DFT results

Calculations on solute Cr atoms in molybdenum monophosphide (No. 187) (chemical potentials bounded by the elemental phases or spontaneous vacancy formation, competing compounds not considered) with optB86b-vdW on r2SCAN geometries (remark: not checked against measurements) yield an activation energy for interstitial diffusion at equilibrium under Mo-rich conditions, referenced to the most stable site of 5.14 eV and an activation energy for interstitial diffusion at equilibrium under P-rich conditions, referenced to the most stable site of 6.51 eV.
Calculations on solute In atoms in titanium disilicide (No. 63) (chemical potentials bounded by the elemental phases or spontaneous vacancy formation, competing compounds not considered) with r2SCAN (remark: not checked against measurements; a lower, disordered structure isn't counted; this route is in doubt) yield an activation energy for interstitial diffusion at equilibrium under Ti-rich conditions, referenced to the most stable site of 7.27 eV and an activation energy for interstitial diffusion at equilibrium under Si-rich conditions, referenced to the most stable site of 6.56 eV.
With r2SCAN, we obtain for solute Ta atoms in dinickel silicide (No. 62) (chemical potentials bounded by the elemental phases or spontaneous vacancy formation, competing compounds not considered) (remark: not checked against measurements; the whole cell distorts, so it may depend on the cell's size; this route is in doubt) an activation energy for interstitial diffusion at equilibrium under Ni-rich conditions, referenced to the most stable site of 5.57 eV and an activation energy for interstitial diffusion at equilibrium under Si-rich conditions, referenced to the most stable site of 5.27 eV.
With PBEsol on r2SCAN geometries, we obtain for solute Re atoms in molybdenum mononitride (No. 62) (chemical potentials bounded by the elemental phases or spontaneous vacancy formation, competing compounds not considered) (remark: not checked against measurements; the perfect host can distort, which makes this less sure; this route is in doubt) an activation energy for interstitial diffusion at equilibrium under Mo-rich conditions, referenced to the most stable site of 10.54 eV and an activation energy for interstitial diffusion at equilibrium under N-rich conditions, referenced to the most stable site of 11.61 eV.
With r2SCAN, we obtain for dissolved Zn in W (Pm-3n) (remark: this method missed its lab check) a Q_int (equilibrium, from the most stable site) of 6.09 eV.
With r2SCAN, we obtain for solute Pd atoms in tantalum metal (No. 229) (remark: this method missed its lab check) a Q_int (equilibrium, from the most stable site) of 4.19 eV.
With PBEsol on r2SCAN geometries, we obtain for solute Os atoms in Nb4N3 (No. 139) (chemical potentials bounded by the elemental phases or spontaneous vacancy formation, competing compounds not considered) (remark: not checked against measurements) an activation energy for interstitial diffusion at equilibrium under Nb-rich conditions, referenced to the most stable site of 6.36 eV and an activation energy for interstitial diffusion at equilibrium under N-rich conditions, referenced to the most stable site of 8.40 eV.
Calculations on solute Ir atoms in zirconium (No. 194) with RPBE on r2SCAN geometries (remark: the same calculation in r2SCAN missed its lab check; this route is in doubt) yield a Q_int (equilibrium, from the most stable site) of 1.17 eV.